## Ru deposition on an Ru(10-15) substrate by thermal ALD with sequential exposures to Ru(MeNC(Me)NMe)2(CO)2 and O3, doses: 10 Pa for 2 s then 100 Pa for 10 s, with 5 s purges, Me-amd: N,N'-dimethylacetamidinate
a mean-field microkinetic model on RPBE//rev-vdW-DF2 (worse than guessing on published processes) results
remark: this model missed its lab check; every site acts as a step edge in the model; the precursor already loosens a ligand as it lands; the model has no sink for the precursor's carbon, so any that stays limits growth; saturation is unsure, as dense layers rebuild the surface; etching; that may be false, as this functional puts deposition too far uphill; etching may be this functional's error
net Ru GPC at 300 °C: -110 atoms/nm²